TiVAl4B12 (space group P6mm) was studied in linear response in r²SCAN, where its electron-phonon coupling λ equals 0.57. BaZnGa (space group P6/mmm) (spin-orbit: if heavy) was studied in linear response in r²SCAN, where its electron-phonon coupling λ equals 0.54. ScW2C3 (space group P63/mmc) was studied in linear response in r²SCAN, where its electron-phonon coupling λ equals 0.64. Within linear response in r²SCAN, ZrNbN (space group P4/nmm) (spin-orbit: if heavy) is found to have an electron-phonon coupling λ of 0.80.